Simulation summary

Sn3GeSe4 [P2/c], (010) surface, 16.6 Å film; r²SCAN; VBM depth below vacuum: 4.45 eV
trigonal At2Cd [P-3m1], sheet, 1 layer; r2SCAN+D3(BJ); VBM depth below vacuum: 6.03 eV
Rb2PdH4 [P42/mnm], (100) surface, 5.8 Å film; HSE06; VBM depth below vacuum: 5.13 eV
orthorhombic CsI3Yb (001) surface [Pnma], 4.2 Å film; HSEsol (remark: 4f levels left out); VBM depth below vacuum: 6.40 eV
orthorhombic Cu2O5Sr3 (010) surface [Immm], 7.8 Å film; HSE06; VBM depth below vacuum: 4.14 eV
Mo4S5Se2Te, Te_Se⁰ (site 2 of 2) in a sheet, 36-atom cell; SOGGA (remark: doubtful); VBM depth below vacuum: 5.22 eV
trigonal PdPt2Se6 [P-31m], sheet, 1 layer; r2SCAN+rVV10; VBM depth below vacuum: 5.87 eV
Ge8SSe3Te4, sheet; HSE12 (remark: doubtful); VBM depth below vacuum: 4.36 eV
monoclinic MoO5V (010) surface [Cm], 7.4 Å film; PBEsol; VBM depth below vacuum: 5.27 eV
tetragonal Br4Cl2NiRb2 (101) surface [I4/mmm], 17.3 Å film; HSE06 (remark: doubtful: this k-mesh is coarse for a metal); VBM depth below vacuum: 6.57 eV
monoclinic Ca2HfO6Pb (010) surface [P21/c], 8.7 Å film; HSE06; VBM depth below vacuum: 7.13 eV
trigonal O5Sc2Zn2 (10-10) surface [P-3m1], 5.5 Å film; r2SCAN+D3(BJ)-ATM; VBM depth below vacuum: 6.63 eV
rhombohedral Cl6LaNa3 (11-20) surface [R-3], 14.0 Å film; HSE06; VBM depth below vacuum: 7.87 eV
tetragonal F2Mg (001) surface, 13.8 Å film; PBEsol; VBM depth below vacuum: 7.82 eV
monoclinic IrO4Ta (100) surface [C2/m], 11.9 Å film; r2SCAN+D3(BJ)-ATM; VBM depth below vacuum: 6.56 eV
tetragonal CdSb2Si (110) surface [I-42d], 9.0 Å film; WC; VBM depth below vacuum: 4.62 eV